DFT results

[r²SCAN] CaNiSbH (Pnma) (remark: the magnetic order is undecided): largest atomic moment = 0.12 μB, magnetisation = 0.03 T, size of the spin polarisation at Fermi level = 54 %, lead of parallel spins over the best other order = 3 meV per magnetic atom
[r²SCAN] Li2NiFeO4 (P2/m) (remark: the magnetic order is undecided): largest atomic moment = 3.83 μB, magnetisation = 1.00 T, size of the spin polarisation at Fermi level = 100 %, lead of parallel spins over the best other order = 1 meV per magnetic atom
[PBE] AgGdS2 (R-3m): largest atomic moment = 6.86 μB, magnetisation = 0.00 T, lead of parallel spins over the best other order = -7 meV per magnetic atom
[r²SCAN+U] MgFeF6 (Cmmm): largest atomic moment = 3.28 μB, magnetisation = 0.00 T, lead of parallel spins over the best other order = -12.5 meV per magnetic atom
[r²SCAN] Cs3CuO3 (P63/m): largest atomic moment = 0.76 μB, magnetisation = 0.00 T, lead of parallel spins over the best other order = -1 meV per magnetic atom
[r²SCAN+rVV10] tetragonal CrVWO6 (No. 102): largest atomic moment = 2.36 μB, magnetisation = 0.00 T, lead of parallel spins over the best other order = -11 meV per magnetic atom
[r²SCAN+rVV10] monoclinic Rb2CoI4 (No. 11): largest atomic moment = 2.44 μB, magnetisation = 0.00 T, lead of parallel spins over the best other order = -6 meV per magnetic atom
[r²SCAN+rVV10] triclinic TlMn2CrO6 (No. 2): largest atomic moment = 2.51 μB, magnetisation = 0.00 T, lead of parallel spins over the best other order = -6 meV per magnetic atom
[r²SCAN] tetragonal Mn3P (No. 82): largest atomic moment = 3.55 μB, magnetisation = 0.00 T, size of the spin polarisation at Fermi level = 0.0 %, lead of parallel spins over the best other order = -45 meV per magnetic atom
[r²SCAN+U] tetragonal ZnCo2O4 (No. 82): largest atomic moment = 2.78 μB, magnetisation = 0.00 T, lead of parallel spins over the best other order = -209 meV per magnetic atom
[r²SCAN] MgMn3As2 (P-62m) (remark: the magnetic order is undecided): largest atomic moment = 4.09 μB, magnetisation = 0.35 T, size of the spin polarisation at Fermi level = 89 %, lead of parallel spins over the best other order = -104 meV per magnetic atom
[r²SCAN] V2As (I4/mmm): largest atomic moment = 1.61 μB, magnetisation = 0.00 T, size of the spin polarisation at Fermi level = 0.0 %, lead of parallel spins over the best other order = -36.7 meV per magnetic atom
[r²SCAN] Mn9Pt8B2 (Cmmm): largest atomic moment = 4.06 μB, magnetisation = 0.00 T, size of the spin polarisation at Fermi level = 0.0 %, lead of parallel spins over the best other order = -77 meV per magnetic atom
[HSE06] tetragonal NaHgF4 (No. 119): largest atomic moment = 0.34 μB, magnetisation = 0.00 T, lead of parallel spins over the best other order = -4 meV per magnetic atom
[r²SCAN+U] orthorhombic Ba2CrO4 (No. 64): largest atomic moment = 1.70 μB, magnetisation = 0.00 T, lead of parallel spins over the best other order = -26 meV per magnetic atom
[r²SCAN] C15 ZrCo2 (Fd-3m): largest atomic moment = 1.39 μB, magnetisation = 0.56 T, size of the spin polarisation at Fermi level = 33 %, lead of parallel spins over the best other order = 47 meV per magnetic atom